Calculated properties

With r²SCAN+rVV10, we obtain for a (11-20) slab of GaB3N3P in P3m1, No. 156 (4.3 Å film) a surface formation energy of 0.97 J m⁻².
With r2SCAN meta-GGA, we obtain for a (110) slab of CoPtNi3Al3 in P4mm, No. 99 (8.0 Å film) a surface formation energy of 1.98 J m⁻².
With DFT-LDA, we obtain for a (110) slab of Ga2GeTe in I-42d, No. 122 (4.2 Å film) (remark: doubtful: it includes the strain energy of another functional's geometry) a surface formation energy of 0.56 J m⁻².
With DFT-LDA, we obtain for a (001) slab of Ti6CrGa5 in Immm, No. 71 (12.0 Å film) (remark: doubtful: it includes the strain energy of another functional's geometry) a surface formation energy of 1.88 J m⁻².
Calculations on a (001) slab of CuPtSb in Cmce, No. 64 (12.9 Å film) with HISS (remark: doubtful: it includes the strain energy of another functional's geometry) yield a surface formation energy of 1.27 J m⁻².
Calculations on a (11-20) slab of FeCoNi3 in R3m, No. 160 (6.1 Å film) with GGA-PBEsol yield a surface formation energy of 2.72 J m⁻².
With MACE-MPA-0 (machine-learned potential), we obtain for the (100) surface of SrLa2Sn2 in P4/mbm (13.5 Å film) a surface formation energy of 0.84 J m⁻².
With HSE06 hybrid DFT, we obtain for a (010) slab of AgSbTe2 in C2/m, No. 12 (4.3 Å film) (remark: doubtful: it includes the strain energy of another functional's geometry) a surface formation energy of 0.13 J m⁻².